Simulation summary

collision-limit rate theory on PBE0-D3(BJ)//ωB97X-D3(BJ) gives the gas-phase ligand exchange ScCl3 + AlH3 → ScHCl2 + AlH2Cl (remark: not checked against measurements; no saddle was found, and the real rate may be far lower; the pair may be trapped as a complex) a log10 rate constant (upper bound, cm3 molecule-1 s-1, 100 °C, high-P limit) of -16.4, a log10 rate constant (upper bound, cm3 molecule-1 s-1, 200 °C, high-P limit) of -14.5, a log10 rate constant (upper bound, cm3 molecule-1 s-1, 300 °C, high-P limit) of -13.3 and a log10 rate constant (upper bound, cm3 molecule-1 s-1, 400 °C, high-P limit) of -12.4.
HSE06-D3(BJ)//r²SCAN+rVV10 gives the etch step (*Si)3SiH + H2O(g) → (*Si)2SiH(OH) + *SiH (H2O breaking the Si-Si back bond) on Si(111) with every top Si atom bearing a single H (surface unit cell of 1.15 nm²) (remark: r2SCAN+rVV10 missed its lab check on barriers) an activation energy from the adsorbed state of 1.86 eV, a relative energy of the transition state, with the separated reactants as zero of 1.75 eV, an Ea,rev of 1.53 eV and an effective barrier, defined as the largest rise from any state to a later state of 1.86 eV.
HSE06 on r²SCAN geometries gives an In atom (bonded to 4 O; 2.92 Å from the defect) at an O vacancy (charge 0; the missing O was bonded to 3 In and 1 Zn; nearest metals In at 1.7 Å, Zn at 2.0 Å, In at 2.5 Å, In at 2.9 Å and In at 2.9 Å) in amorphous InGaZnO4 of low density (5.53 g/cm³) (remark: such values missed their lab check, which had only other elements; a learned potential made the glass) a ¹¹⁵In quadrupolar coupling constant C_Q of 187 MHz.
B2GP-PLYP-D3(BJ)//ωB97X-D3(BJ) gives the gas-phase dissociation HfCl2(NEtMe) → HfCl(NEtMe) + Cl (remark: not checked against measurements; the spin-orbit correction may lower a closed shell slightly too much) a BDE(0 K) of 5.18 eV.
hybrid DFT (HSE06) gives the V_{O}–V_{O} complex in hexagonal germanium dioxide (charge +1, spin 1/2, about C1 symmetry, nucleus: Ge with 2 O at 1.78 Å and 1 Ge at 2.56 Å, with the most spin) (remark: this charge is never the stable one) a germanium-73 quadrupole coupling constant (QCC) of 32.5 MHz, an electric field gradient asymmetry parameter of 0.81, a spin density integrated over the atom's Voronoi cell of 0.503 electrons, a net s-electron spin within the atom's projector augmented-wave sphere of 0.116 electrons, a PAW-sphere p spin population of the atom of 0.178 electrons and a d-orbital spin population in the atom's PAW sphere of 0.003 electrons.
scalar-relativistic r²SCAN predicts that an isolated pair of neutral Li and Cr atoms (lowest electronic state found, spin-unrestricted) has a ⟨S²⟩ value at R = 0.3 Å of 0.75, a ⟨S²⟩ value at R = 0.35 Å of 0.75, a ⟨S²⟩ value at R = 0.4 Å of 0.75, a ⟨S²⟩ value at R = 0.45 Å of 0.75, a ⟨S²⟩ value at R = 0.5 Å of 0.75 and a ⟨S²⟩ value at R = 0.6 Å of 0.75.
RPBE//rev-vdW-DF2 gives the reaction Ir(CH2CHCHCH2)Cp(g) + 7/2 H2(g) → Ir(s) + 9/2 C2H4(g) (remark: this method missed its lab check, putting depositions too far uphill) a ΔE_elec of reaction of -1.30 eV, a reaction free energy at 200 °C with each gas at 1 bar of -1.54 eV, a reaction free energy at 300 °C with each gas at 1 bar of -1.69 eV and a reaction free energy at 400 °C with each gas at 1 bar of -1.81 eV.
ωB97M-V/SMD//B3LYP-D4 predicts that the second intermediate in the aqueous cleavage of the Ge-Si bond of GeH(GeH3)2-SiH3 (a cluster model of SiGe) by F⁻ (3 further explicit waters, etchant at 1 mol/L, direct path with no adduct; at this point: with the bond broken and a new group on the center) has a net atomic charge of the germanium centre from intrinsic atomic orbitals of 0.57 e and a charge of the departing Si atom in the intrinsic atomic orbital basis of -0.28 e.
rev-vdW-DF2 gives an ordered monolayer of the carboxylic acid C9H18O2 (R-COOH → RCOO* + ½ H2, R = octyl) on unmodified tantalum (110) (3.72 molecules/nm², 2 per cell) (remark: not checked against measurements) a work function of the unfunctionalized surface of 4.99 eV.
DFT (r2SCAN) gives a Zn atom (bonded to 4 O; 2.95 Å from the defect) at an O vacancy holding one H (charge +1; as H on metal; the missing O was bonded to 1 In, 1 Ga and 1 Zn; nearest metals In at 1.8 Å, Zn at 2.5 Å, Ga at 2.6 Å, In at 3.2 Å and Zn at 3.4 Å) in amorphous mixed oxide of indium, gallium and zinc in the atomic proportions 1:1:4 (remark: such values missed their lab check; a learned potential made the glass) a ⁶⁷Zn quadrupolar coupling constant C_Q of 26.0 MHz and a quadrupolar asymmetry parameter ηQ of 0.23.
LAK on r²SCAN geometries predicts that bulk GaAs (F-43m) in which Ge substitutes for 6.25% of the Ga (N_Ge = 1.4×10²¹ cm⁻³) (regularly spaced neutral dopants, constrained to the pristine r2SCAN cell, no SO coupling) (remark: the same calculation in HSE06 missed its lab check) has a Moss–Burstein shift from rigid-band filling of the pure host to the same electron concentration of 0.758 eV, an optical mass for the same number of electrons added to the frozen bands of the undoped host of 0.249 m_0 and an unscreened free-carrier plasma energy from rigid filling of the undoped host's conduction bands to the same electron concentration of 2.76 eV.
transition-state theory on RPBE//r²SCAN+rVV10 gives the etch step (*Si)SiCl3 + Cl(g) → *Si• + SiCl4(g) (Cl• breaking the last Si-Si back bond; once the site has reacted with 2 Cl2) on Si0.5Ge0.5(100)-(2×1), with one Cl on each dimer atom (1.22 nm² cell) (remark: r2SCAN+rVV10 missed its lab check on barriers; includes the strain of a crowded layer; one random arrangement of the alloy; semilocal DFT tends to lower or remove radicals' barriers; without the halogen atom's spin-orbit coupling) a log10 of the rate per empty site in s⁻¹ for gas-phase reactant at 1 Torr crossing the barrier at 25 °C of -2.5, a log10 of the rate per empty site in s⁻¹ for gas-phase reactant at 1 Torr crossing the barrier at 250 °C of 0.4 and a log10 of the rate per empty site in s⁻¹ for gas-phase reactant at 1 Torr crossing the barrier at 600 °C of 2.0.
B2GP-PLYP-D3(BJ)//ωB97X-D3(BJ) predicts that the gas-phase ion-pair formation e⁻ + MoCl2(NMe2) → MoCl(NMe2)⁺ + Cl⁻ + e⁻ (remark: not checked against measurements) has a thermochemical threshold at 0 K of 7.73 eV.
LC-ωPBE-D3(BJ)/SMD//B3LYP-D4 predicts that the aqueous oxidation of the Si-H bond of Si(SiH3)(NH2)(OH)-H (a cluster model of silicon with nitrogen) by H2O2 (3 additional explicit water molecules, 1 M etchant, stepwise oxidation) (remark: this method missed its lab check) has a G_rel of the product complex (25 °C, reference: infinitely separated reactants) of -427.8 kJ/mol.
r²SCAN+rVV10 gives the band of the scissor of SiH2 bonded to I and N (one mode per cell) at the reacting site after the step N-H* + SiH2I2 → N-SiH2I* + HI on β-Si3N4(0001) with 6.0 NH2 and 6.0 NH per nm² (1.5 nm² cell) (remark: such values missed their lab check in r2SCAN+rVV10; the product may have lower forms) a harmonic frequency ω of 937 1/cm and a harmonic freq. (deuterated, H → D) of 671 1/cm.
harmonic transition-state theory on optB88-vdW//rev-vdW-DF2 predicts that the reaction Rh(CH2CHCH2)3* + O* → Rh(CH2CHCH2)2* + CH2CH(CH2)O* on the Rh(211) surface (remark: the same calculation in rev-vdW-DF2 missed its lab check on barriers; a much lower path may exist; only an estimate, as no saddle converged) has a log10 of the forward rate coefficient in s⁻¹ per surface site at 200 °C, for unit coverages of the reactants of 1.6, a log10 of the forward rate coefficient in s⁻¹ per surface site at 300 °C, for unit coverages of the reactants of 3.6, a log10 of the forward rate coefficient in s⁻¹ per surface site at 400 °C, for unit coverages of the reactants of 5.1 and a log₁₀(k_−1/s⁻¹), reverse step, per site with θ = 1 for each reacting adsorbate, T = 300 °C of 5.6.